First-principles data

When Cmc21 Si2N2O(010) on R-3c InF3(0001) is calculated with r²SCAN+rVV10 with HSE06 band edges, the valence band lineup (Si$_{2}$N$_{2}$O measured from InF$_{3}$) is 3.70 eV and the conduction band lineup (Si$_{2}$N$_{2}$O measured from InF$_{3}$) is 3.92 eV. When the hexagonal PtSb(10$\bar{1}$0)/hexagonal YB$_{2}$(11$\bar{2}$0) interface is calculated with r²SCAN+rVV10, the interfacial work of separation is 1.96 J/m2, the closest atomic contact across the interface is 2.24 Å and the contact potential difference (CPD) is 1.56 eV.